Simulation summary

RPBE on rescaled r2SCAN geometries gives a suspended (100)-oriented film, 1.04 nm in thickness, of rhodium aluminide (Pm-3m, No. 221) (7 atomic layers, both faces Al-terminated, 300 K, current along [010]) (remark: not checked against measurements; the relaxation wasn't fully converged; functionals differ widely on its moments) a ballistic conductance per width (Fermi level shifted by -0.2 eV) of 7.32 G₀/nm, a ballistic conductance per width (Fermi level shifted by -0.1 eV) of 8.86 G₀/nm, a ballistic conductance per width (Fermi level shifted by +0.1 eV) of 12.3 G₀/nm and a ballistic conductance per width (Fermi level shifted by +0.2 eV) of 13.3 G₀/nm.